DFT results

formula & symmetry & system & theory & result \\
\hline
pseudocubic Si3P4 & P-43m, cubic & - & r²SCAN & BTE-calculated LTC along the a axis at 300 K using r2SCAN 38.95 W/m·K; κL along b at 300 K (r2SCAN, phonon BTE) 38.95 W/m·K; lattice thermal conductivity along [001] at 300 K obtained by solving the BTE with r2SCAN force constants 38.95 W/m·K; κ-weighted median phonon MFP (r2SCAN, BTE, 300 K) 122.1 nm; r2SCAN-BTE orientationally averaged lattice thermal conductivity at 300 K in the isotopically pure limit 39.75 W/m·K; Γ_4ph/Γ_total of heat-carrying phonons at 300 K (r2SCAN, BTE) 4.3 % \\
Ga4In2O9 & C2/m, monoclinic & - & r²SCAN & formation enthalpy -2.00 eV/atom \\
Gd3WO6(BO3) & P63 & - & HSE06, on the structure from r²SCAN, of the electrons alone, at long wavelengths & Δn (HSE06) 0.020; n (HSE06) 1.999 \\
Cs2Hf(BO3)2 & R-3m & (0001) surface & r²SCAN & E_surf 0.06 J m⁻² \\
SnPbO4 & P3121, trigonal & - & r²SCAN with the gap of HSE06, with independent particles & largest principal value of the long-wavelength refractive index n∞ 2.09; single-oscillator energy E0 5.3 eV \\
ordered Sc0.25Al0.75N & Pmn21, orthorhombic & temperature: 300 & HSE06 & BTE-predicted c-direction phonon thermal conductivity κph at 300 K in HSE06 68.19 W/m·K \\
Fe4Ni5 & P4/mmm & - & r²SCAN & density ρ 8.57 g/cm3; energy above the lowest-energy combination of other phases 0 meV atom⁻¹; cohesive energy 4.77 eV/atom; electronic DOS g(EF) 0.50 per eV per atom \\
luzonite-type InGa3P4 & P-43m & - & r²SCANh & computed direct gap Eg^dir 2.14 eV; computed band-gap energy (incl. SOC) 2.10 eV; density ρ 4.34 g/cm3; energy above the lowest-energy combination of other phases 26 meV atom⁻¹ \\
InYBa2Se5 & Cmc21, orthorhombic & - & HSE06 & net magnetic moment μ 0.00 μB per atom \\
Au2PtLa & C2/c, monoclinic & (11-1) surface plane & r²SCAN & E_surf 1.03 J m⁻² \\
Ba10Ge7O3 & P-6m2, hexagonal & (11-21) surface plane & r²SCAN & E_surf 0.59 J m⁻² \\
Mg6Se5S & C2/m, monoclinic & (131) surface plane & r²SCAN+rVV10 & E_surf 0.53 J m⁻² \\
wurtzstannite CdCu2GeS4 & - & - & r²SCAN+rVV10 & BTE-calculated LTC along the a axis at 300 K using r2SCAN 4.93 W/m·K; κL along b at 300 K (r2SCAN, phonon BTE) 3.59 W/m·K; lattice thermal conductivity along [001] at 300 K obtained by solving the BTE with r2SCAN force constants 4.57 W/m·K; κ-weighted median phonon MFP (r2SCAN, BTE, 300 K) 137.0 nm; r2SCAN-BTE orientationally averaged lattice thermal conductivity at 300 K in the isotopically pure limit 4.42 W/m·K; Γ_4ph/Γ_total of heat-carrying phonons at 300 K (r2SCAN, BTE) 18.0 % \\
Mn3Fe2 & R-3m & - & r²SCAN & shear modulus of elasticity 55 GPa; E 139 GPa \\
ordered Ti2In0.5Al0.5N & Pmma, orthorhombic & - & r²SCAN & mean atomic volume 13.7 A^3/atom \\
BiRhSe & P213 & - & r²SCAN's bands fitted to HSE06's (with spin-orbit coupling) & energy gap Eg of the band structure used, at the HSE06+SOC level 0.54 eV \\
MgSO3 & R-3, rhombohedral & - & r²SCAN & mean atomic volume 11.8 A^3/atom \\
Y8As3S4 & C2/m, monoclinic & - & r²SCAN & mean atomic volume 23.8 A^3/atom \\
Zr3N & P6322, hexagonal & (11-22) surface plane & r²SCAN & workfunction 3.13 eV \\
OsTh3Te2 & Cmcm, orthorhombic & no spin & HSE06 & mean atomic volume 30.7 A^3/atom \\
B1 CaO & - & - & a fit to the RPA's screening (on r²SCAN's bands) & screening parameter μ 1.44 Å⁻¹ \\
CdSnGeAsP & P1 & (203) surface & r²SCAN & E_surf 0.65 J m⁻² \\
Hf3GaO & Cmcm & wavelength: 555, thickness: 200 & PBEsol, from the optical spectrum & plasma frequency ωp of the free electrons 3.66 eV \\
1:2 ordered perovskite Ta2ZnBa3O9 & - & - & MPB, on r²SCAN with the gap of HSE06 & minimum waveguide pitch (two guides, λ = 450 nm) 732 nm \\